Calculated properties

Task: estimate the r²SCAN result for Ta₃GaN (Cmcm).
Answer: bulk modulus 247 GPa

Q: What does r²SCAN+U give for ZnMnP₂O₇ (P2₁/c)?
A: The bulk modulus is 123 GPa.

Task: estimate the r²SCAN result for AuTi₄S₈ (F4̄3m).
Answer: electrons per atom (filled shells, Au 5d) 9.5, band centre from the Fermi level (filled shells, Au 5d) -4.24 eV, electrons per atom (filled shells, Ti 3d) 2.6, band centre from the Fermi level (filled shells, Ti 3d) -3.57 eV, electrons per atom (filled shells, S 3p) 4.6 and band centre from the Fermi level (filled shells, S 3p) -3.76 eV

Q: What does r²SCAN give for LaTi₄N₆ (Cmcm)?
A: The absorption of a small sphere in water (400 to 700 nm) is 6.1 μm²/μm³ and the absorption of a small sphere in water (700 to 1350 nm) is 7.1 μm²/μm³.

Task: estimate the r²SCAN result for Sc5S7 (C2/m).
Answer: elastic constant (C11) 155 GPa, elastic constant (C12) 54.0 GPa, elastic constant (C13) 59.7 GPa, elastic constant (C22) 181 GPa, elastic constant (C23) 45.1 GPa and elastic constant (C33) 158 GPa

Q: What does r²SCAN shifted to the HSE06 gap give for Na2PdCl4 (P4/ncc)?
A: The refractive index at 589 nm (across c) is 1.89 and the refractive index at 589 nm (along c) is 1.62.

Q: What does r²SCAN give for Mn₃GeN (I4/mcm)?
A: The site moments (N) is -0.03 μB.

Task: estimate the r²SCAN result for Hf₂ZrNiPd₃As₄ (Pm).
Answer: energy of formation -0.85 eV/atom

Task: estimate the r²SCAN result for V2Pd9Sb (P4/mmm).
Answer: nearest neighbours (V–Pd) 2.72 Å, nearest neighbours (Pd–Pd) 2.73 Å and nearest neighbours (Pd–Sb) 2.78 Å

Q: What does r²SCAN give for La₂ScSn₂ (P4/mbm)?
A: The Curie temperature is 38 K, the mean field temperature is 45 K, the Curie Weiss temperature is 45 K and the magnon bandwidth is 57 meV.

Q: What does r²SCAN give for MoRh₄Pt₄ (P1)?
A: The volume is 14.5 Å³/atom.

Q: What does r²SCAN give for Cu₂AsSeS₂ (Cmc2₁)?
A: The reflectance (450 nm) is 34 %, the reflectance (550 nm) is 31 %, the reflectance (633 nm) is 24 % and the reflectance (650 nm) is 23 %.

Task: estimate the r²SCAN+rVV10 result for Tl₃Mn₂VTe₆ (C2/m).
Answer: field gradient Vzz (Mn) 0.47 ×10²¹ V/m², field gradient's asymmetry (Mn) 0.52, quadrupole coupling size (Mn) 3.75 MHz, highest NQR line (Mn) 1.07 MHz, field gradient Vzz (V) 1.26 ×10²¹ V/m² and field gradient's asymmetry (V) 0.53

Q: What does r²SCAN give for CaMgO2 (Pnma)?
A: The electron density of states mass is 0.45 m_e, the effective density of conduction states at 300 K is 7.6e+18 per cm³, the distance to the next conduction band is 0.17 eV, the hole mass is 1.4 m_e, the hole density of states mass is 4.0 m_e and the effective density of valence states at 300 K is 2e+20 per cm³.

Q: What does r²SCAN give for HoPdSn (P6̄2m)?
A: The unscreened plasma energy of free electrons is 3.13 eV, the least unscreened plasma energy over polarisations is 2.63 eV, the lowest plasmon is 14.17 eV, the plasmonic quality −ε1/ε2 at 633 nm is 0.10, the sunlight absorbed by an opaque piece is 47 % and the daylight through a 10 nm film is 29 %.

Task: estimate the r²SCAN+rVV10 shifted to the HSE06 gap result for CsRb₂InI₄ (P2/m).
Answer: refractive index at long wavelengths 1.87, electronic permittivity 3.50, refractive index at 589 nm 1.95, birefringence at long wavelengths 0.011, birefringence at 589 nm 0.014 and Abbe number 16